Computed values

Calculations on cubic Be5Zn (F-43m, cubic) with TPSS yield a D(E) averaged from about 0.2 eV below to about 0.2 eV above E_F of 0.114 states/eV per atom. With r2SCAN, we obtain for tetragonal MnAgZnIn (P4mm, tetragonal) (remark: doubtful) a D(E) averaged from about 0.2 eV below to about 0.2 eV above E_F of 0.381 states/eV per atom. With r2SCAN, we obtain for tetragonal ZrO (zirconium monoxide) (P4/nmm, tetragonal) a D(E) averaged from about 0.2 eV below to about 0.2 eV above E_F of 0.248 states/eV per atom and an average electron speed at the Fermi level of 4.540 10⁵ m/s. Calculations on Ta2Se (P4/nmm) (+2% biaxial strain in the (001) plane) with vdW-DF yield a D(E) averaged from about 0.2 eV below to about 0.2 eV above E_F of 0.636 states/eV per atom, a strain energy per atom of 13.27 meV per atom and a half-trace of the in-plane stress tensor (compression negative) of 5.214 GPa. With PBEsol, we obtain for monoclinic Ti2NbV2Fe (C2/m, monoclinic) (-1.5% biaxial strain in the (100) plane) (remark: doubtful: the average over energy may be far from the value at the Fermi level itself, and can even change the other way) a D(E) averaged from about 0.2 eV below to about 0.2 eV above E_F of 0.831 states/eV per atom. With HSE06, we obtain for rhombohedral HfCoNiSi3 (R3m, rhombohedral) a D(E) averaged from about 0.2 eV below to about 0.2 eV above E_F of 0.257 states/eV per atom. Calculations on tetragonal Pd7Pb (I4/mmm, tetragonal) with r2SCAN+SOC yield a D(E) averaged from about 0.2 eV below to about 0.2 eV above E_F of 1.167 states/eV per atom. Calculations on tetragonal Ti2Pt2NiCuAl2 (P-4m2, tetragonal) (-1% uniaxial strain along [001]) with SG4 yield a D(E) averaged from about 0.2 eV below to about 0.2 eV above E_F of 0.635 states/eV per atom, a strain energy per atom of 0.140 meV per atom and an applied uniaxial stress (σ > 0 for tension) of -0.347 GPa. Calculations on SnGeN2 (I-42d) (on the lattice of ZnGeN2) with WC yield a D(E) averaged from about 0.2 eV below to about 0.2 eV above E_F of 0.269 states/eV per atom. With HSE06, we obtain for monoclinic Pt5Ge (C2/m, monoclinic) a D(E) averaged from about 0.2 eV below to about 0.2 eV above E_F of 0.524 states/eV per atom. Calculations on tetragonal HfIn2 (P4/mmm, tetragonal) with HSE06 yield a D(E) averaged from about 0.2 eV below to about 0.2 eV above E_F of 0.589 states/eV per atom, an average electron speed at the Fermi level of 5.856 10⁵ m/s, an arithmetic mean of the Voigt and Reuss shear moduli of 26.32 GPa, a Young's modulus (Voigt–Reuss–Hill average) of 70.64 GPa, an elastic stiffness c11 of 116.6 GPa and an elastic stiffness c12 of 28.02 GPa. Calculations on CoNiB2 (Pmn21) with HSE06 yield a D(E) averaged from about 0.2 eV below to about 0.2 eV above E_F of 0.216 states/eV per atom. With HSE06, we obtain for Sc2SiAl (Pmma) (on the lattice of Sc2GaAl) a D(E) averaged from about 0.2 eV below to about 0.2 eV above E_F of 0.577 states/eV per atom. Calculations on rhombohedral BaZn2Al (R-3m, rhombohedral) with AM05 yield a D(E) averaged from about 0.2 eV below to about 0.2 eV above E_F of 0.636 states/eV per atom and an average electron speed at the Fermi level of 5.063 10⁵ m/s. With r2SCAN, we obtain for ZrZnIn (P63/mmc) a D(E) averaged from about 0.2 eV below to about 0.2 eV above E_F of 0.816 states/eV per atom, an orientationally averaged unscreened plasma frequency of 3.620 eV, a free-carrier plasma energy in the c direction of 4.162 eV, a direction-averaged ρλ of 14.52 10⁻¹⁶ Ω m², an in-plane ρλ product of 16.86 10⁻¹⁶ Ω m² and a ρλ figure of merit for c-axis transport of 11.37 10⁻¹⁶ Ω m². Calculations on SrHfCuAs2 (I-4m2) with PBEsol yield a D(E) averaged from about 0.2 eV below to about 0.2 eV above E_F of 0.731 states/eV per atom, an arithmetic mean of the Voigt and Reuss shear moduli of 26.61 GPa, a Young's modulus (Voigt–Reuss–Hill average) of 70.24 GPa, an elastic stiffness c11 of 121.4 GPa, an elastic stiffness c12 of 54.98 GPa and an elastic stiffness c13 of 39.03 GPa.